{"compound": "AlIrO₃", "space_group": "Pc", "method": "r²SCAN", "V/N [A^3/atom]": 9.8}